Calculated properties

When monoclinic Ir2In5 intermetallic in C2/c, No. 15 is calculated with r2SCAN, the bulk modulus is 104 GPa. We ran r2SCAN on tetragonal MgHfMoO6 (magnesium hafnium molybdenum oxide) in P42nm, No. 102 and found that its bulk modulus is 176 GPa. We ran r2SCAN on tetragonal Ba2Sr2Mg intermetallic in I4/mmm, No. 139 and found that its bulk modulus is 12 GPa. We ran r2SCAN on rhombohedral GaMo4Se8 and found that its bulk modulus is 83 GPa. When orthorhombic V2O2(AsO4) in P212121, No. 19 is calculated with r²SCAN+U, the bulk modulus is 125 GPa. When monoclinic Sc5Te (scandium telluride) in Cm, No. 8 is calculated with r2SCAN, the bulk modulus is 59 GPa. When Sr2CuAuAs2 in P-6m2 is calculated with r2SCAN, the bulk modulus is 63 GPa. We ran r2SCAN on tetragonal HZO (HfZrO4) in I41/a, No. 88 and found that its bulk modulus is 194 GPa.